Calculated properties

According to harmonic transition-state theory on r2SCAN+rVV10//rev-vdW-DF2, the reaction Ir(CH2CHCH)(CO)3* → Ir(CO)3* + CH2CHCH* on Ir(100) (remark: the same calculation in rev-vdW-DF2 missed its lab check on barriers) has a log10(k1/s⁻¹), forward step, T = 200 °C of 11.4, a log10(k1/s⁻¹), forward step, T = 300 °C of 11.6, a log10(k1/s⁻¹), forward step, T = 400 °C of 11.8 and a log10(k_rev/s⁻¹) at 300 °C, per site at unit coverages of 6.7.
According to harmonic transition-state theory on optB88-vdW//rev-vdW-DF2, RhCl(PF₃)₂* dissociation to Rh(PF₃)₂* + Cl* on Al/Rh(211) with 5.6 Al atoms/nm² (surface cell area 1.78 nm²) (remark: the same calculation in rev-vdW-DF2 missed its lab check on clean surfaces' barriers; an adsorbed state may be short-lived; it may split as it lands; may be too fast, as any rise to the separated fragments isn't counted) has a log10(k1/s⁻¹), forward step, T = 200 °C of 12.2, a log10(k1/s⁻¹), forward step, T = 300 °C of 12.2 and a log10(k1/s⁻¹), forward step, T = 400 °C of 12.2.
At the harmonic transition-state theory on rev-vdW-DF2 level, the reaction Ru(cymene)(chd)* → Ru(cymene)* + chd* on Ru(0001) precovered with 5.7 CO per nm² (1.59 nm² cell, chd: 1,3-cyclohexadiene, cymene: p-cymene) (remark: this method missed its lab check on clean surfaces' barriers; the barrier may be too high, as the path starts above the reactants' lowest state; the path may rise further; only an estimate, as no saddle converged; may be too fast, as any rise to the separated fragments isn't counted) shows a log10(k1/s⁻¹), forward step, T = 200 °C of -2.9, a log10(k1/s⁻¹), forward step, T = 300 °C of 0.0 and a log10(k1/s⁻¹), forward step, T = 400 °C of 2.0.
At the harmonic transition-state theory on rev-vdW-DF2 level, the reaction CoCp(CO)2* → Co(CO)2* + (Cp)* on Si-terminated CoSi2(111) precovered with 2.7 N(CH3)2 per nm² (surface cell area 1.49 nm²) (remark: this method missed its lab check on clean surfaces' barriers; a lower path may have been missed; the saddle is mainly another motion than the bond's breaking; may be too fast, as any rise to the separated fragments isn't counted; DFT didn't follow the whole path) shows a log10(k1/s⁻¹), forward step, T = 200 °C of 3.4, a log10(k1/s⁻¹), forward step, T = 300 °C of 5.2, a log10(k1/s⁻¹), forward step, T = 400 °C of 6.5 and a log10 of the reactive sticking coefficient at 300 °C, neglecting site blocking by the layer of -2.9.
According to harmonic transition-state theory on r2SCAN+rVV10//rev-vdW-DF2, the reaction Al(N(CH3)2)(dmap)* → Al(N(CH3)2)* + dmap* on Al-terminated Ni2Al3(10-11) (dmap: 1-dimethylamino-2-propoxide) (remark: the same calculation in rev-vdW-DF2 missed its lab check on barriers) has a log10(k1/s⁻¹), forward step, T = 200 °C of -8.3, a log10(k1/s⁻¹), forward step, T = 300 °C of -4.7, a log10(k1/s⁻¹), forward step, T = 400 °C of -2.1 and a log10(k_rev/s⁻¹) at 300 °C, per site at unit coverages of -3.3.
According to harmonic transition-state theory on RPBE//rev-vdW-DF2, TiCl₄* + H* → TiCl₃* + HCl* on Si-terminated C54-TiSi₂(111) at a precoverage of 17.6 H/nm² (surface cell area 1.36 nm²) (remark: the surface itself rearranges; the layer has a lower arrangement that the search missed; the barrier may be too high, as the path starts above the reactants' lowest state; the layer rearranges into a higher form than its reference, and a lower one may exist; the search may have missed a lower arrangement of the layer; may include a further rebuilding of the surface; may be too fast, as any rise to the separated fragments isn't counted) has a common logarithm of the rate constant of the forward reaction in s⁻¹ per site, at 200 °C and unit coverages of -8.8, a common logarithm of the rate constant of the forward reaction in s⁻¹ per site, at 300 °C and unit coverages of -4.9 and a common logarithm of the rate constant of the forward reaction in s⁻¹ per site, at 400 °C and unit coverages of -2.2.
At the harmonic transition-state theory on RPBE//rev-vdW-DF2 level, the elementary step AlI₂* → AlI* + I* on the Al/Cu-terminated θ-CuAl₂(101) surface shows a log10(k1/s⁻¹), forward step, T = 200 °C of 9.4, a log10(k1/s⁻¹), forward step, T = 300 °C of 9.9, a log10(k1/s⁻¹), forward step, T = 400 °C of 10.3 and a log10(k_rev/s⁻¹) at 300 °C, per site at unit coverages of 7.1.
According to harmonic transition-state theory on rev-vdW-DF2, bond scission in Al(CH₃)₃* giving Al(CH₃)₂* and CH₃* on the Al-terminated (110) facet of Al₃Ti bearing 17.1 Al adatoms per nm² (surface cell area 1.4 nm²) (remark: this method missed its lab check on clean surfaces' barriers; the surface itself rearranges) has a log10(k1/s⁻¹), forward step, T = 200 °C of 11.5, a log10(k1/s⁻¹), forward step, T = 300 °C of 11.8, a log10(k1/s⁻¹), forward step, T = 400 °C of 12.0, a log10(k_rev/s⁻¹) at 300 °C, per site at unit coverages of 10.0 and a common logarithm of the reaction probability per molecule striking the surface from the gas at 300 °C of -0.4.
At the harmonic transition-state theory on rev-vdW-DF2 level, the reaction Ru(chd)(CO)3* → Ru(cyclo[CH2CHCHCHCHCH])(CO)3* + H* on Al-terminated RuAl(100) precovered with 1.2 chd per nm² (1.61 nm² cell, chd: 1,3-cyclohexadiene) (remark: this method missed its lab check on clean surfaces' barriers; may be too fast, as any rise to the separated fragments isn't counted) shows a log10(k1/s⁻¹), forward step, T = 200 °C of 2.4, a log10(k1/s⁻¹), forward step, T = 300 °C of 4.4 and a log10(k1/s⁻¹), forward step, T = 400 °C of 5.8.
At the harmonic transition-state theory on rev-vdW-DF2 level, the reaction AlH3(N(CH3)3)* → AlH3* + N(CH3)3* on Al/Cu-terminated η2-CuAl(001) (axes b < c < a) (remark: this method missed its lab check on barriers; the saddle has no imaginary mode on a rigid slab) shows a log10(k1/s⁻¹), forward step, T = 200 °C of 0.2, a log10(k1/s⁻¹), forward step, T = 300 °C of 2.5, a log10(k1/s⁻¹), forward step, T = 400 °C of 4.2, a log10(k_rev/s⁻¹) at 300 °C, per site at unit coverages of 2.9 and a common logarithm of the reaction probability per molecule striking the surface from the gas at 300 °C of 0.0.
According to harmonic transition-state theory on rev-vdW-DF2, the reaction MoO2Br2* → MoO2Br* + Br* on Mo(321) precovered with 5.4 Al per nm² (1.11 nm² cell) (remark: this method missed its lab check on clean surfaces' barriers; it may split as it lands; may be too fast, as any rise to the separated fragments isn't counted) has a log10(k1/s⁻¹), forward step, T = 200 °C of 8.4, a log10(k1/s⁻¹), forward step, T = 300 °C of 9.2 and a log10(k1/s⁻¹), forward step, T = 400 °C of 9.7.
According to harmonic transition-state theory on rev-vdW-DF2, the SiBr₂Cl₂* → SiBr₂Cl* + Cl* step on ZrSi₂(021) with Si termination and axes c < a < b (remark: this method missed its lab check on barriers; DFT didn't follow the whole path) has a log10(k1/s⁻¹), forward step, T = 200 °C of 10.6, a log10(k1/s⁻¹), forward step, T = 300 °C of 10.9, a log10(k1/s⁻¹), forward step, T = 400 °C of 11.1, a log10(k_rev/s⁻¹) at 300 °C, per site at unit coverages of -4.1 and a common logarithm of the reaction probability per molecule striking the surface from the gas at 300 °C of -2.5.